Calculated properties

HSE06 gives Se-site Re in free-standing 2H-WSe₂ single layer (remark: such sites, shapes and spins missed their lab check) a nearest-neighbor Re–W distance in charge state -1 of 2.41 Å and a Bader charge of Re for the defect in charge state -1 of -0.07 e.